Computed values

α-quartz SiO2(0001) with 9.7 geminal silanols per nm², then modified (added HCl: 4.2 per nm²), recoil ejection of H2O from the surface, kick along the outward normal to the group H2O as a whole, which has 1 O-Si bond to the surface and whose O lies 3.30 Å below the highest atom, 1.44 nm² cell at 0 K, one trajectory after a recoil of 7.016 eV; r²SCAN molecular dynamics (remark: may be off, as the trajectory didn't conserve energy well); gain in potential energy (at 197.91 fs): 5.75 eV; gain in potential energy (at 220.92 fs): 6.08 eV; gain in potential energy (at 241.45 fs): 5.04 eV
cubic W in Pm-3n, migration of the silicon interstitial; optB86b-vdW on r²SCAN geometries (remark: not checked against measurements; activation energies built on it missed their lab check); migration barrier (in all three dimensions): 0.25 eV